Crystal & Symmetry & System & measured & Functional & Remark & Electron effective mass [electron masses] \\
\hline
Kr & Fm-3m & at 6 GPa & Kr (solid, Fm-3m) at ambient pressure: electron mass 0.5 m_e (from Wannier series of methyl iodide impurity, impurity absorption spectra) & LDA+SOC & - & 0.34 \\
Ga$_{5}$Al$_{2}$Sb$_{7}$ & I-4m2, no. 119 & +2.4% axial strain in the [001] direction & - & PBEsol & doubtful: the gap is so narrow that the bands may be inverted & 0.02 \\
RbKTiCl6 & I-4 & on the lattice of RbKZrCl6 & - & HLE16 & doubtful & 6.51 \\
ordered Sn$_{0.25}$Ge$_{0.125}$Si$_{0.625}$ & Cmm2, no. 35 & - & - & LDA & doubtful: the gap is so narrow that the bands may be inverted & 0.66 \\